First-principles data

At the DFT (PBEsol) level, PoGa2Te4 (space group I4/m, No. 87) shows a wavenumber of the lowest-lying optical phonon at the Brillouin zone centre (negative if imaginary) of 60.79 1/cm.
According to r2SCAN meta-GGA, ordered InAs0.8Sb0.2 (space group R3m, No. 160) (+1.5% uniaxial strain along [11-20]) has a cell length c of 53.59 Å, a density ρ of 5.510 g/cm³, a mean nearest-neighbor separation of 2.661 Å, a shortest In nearest-neighbour distance of 2.637 Å, a maximum distance from In to its first-shell neighbors of 2.833 Å and a ⟨ε⊥⟩ of -0.434 %.
According to revM06, Ca3ZnN2O (space group P4/mmm, No. 123) has a cell volume per atom of 16 Å3/atom.
In the lab, VFe (CuZn type, Pm-3m) shows a saturation moment per atom of 0.49 μB (0 K, ordered state). According to DFT (PBEsol), VFe (space group C2/c, No. 15) has a magnetic moment per atom of 0.4 μB/atom.
At the r2SCAN meta-GGA level, Zr8CuRuRh2 (space group I4/mmm, No. 139) shows a wavenumber of the lowest-lying optical phonon at the Brillouin zone centre (negative if imaginary) of 68.47 1/cm.
According to DFT (PBEsol), Y2Ag3AuIn2 (space group P-4m2, No. 115) has a K0 of 94 GPa.
According to SCAN+rVV10, Sr2RuTlO6 (space group Fm-3m, No. 225) (remark: not the ground state) has a magnetic moment per atom of 0.3 μB/atom.
According to PET-MAD-S 1.6 (machine-learned potential), La2PdSi3 (space group Pmm2, No. 25) has a cell volume per atom of 22 Å3/atom.
At the GW (G0W0 from r2SCAN) level, MgAl2Se4 (space group I-42m, No. 121) shows a calculated bandgap of 3.8 eV.
At the r2SCAN meta-GGA level, ordered Hg0.25Cd0.75S0.25Te0.75 (space group Amm2, No. 38) shows a wavenumber of the lowest-lying optical phonon at the Brillouin zone centre (negative if imaginary) of 13.86 1/cm.
At the r2SCAN meta-GGA level, BaMgO2 (space group P4/nmm) shows a cell volume per atom of 15 Å3/atom.
According to DFT (PBEsol), BaSrCu3O5 (space group Amm2, No. 38) (remark: without LO-TO splitting) has a highest Γ-point phonon frequency of 601 1/cm.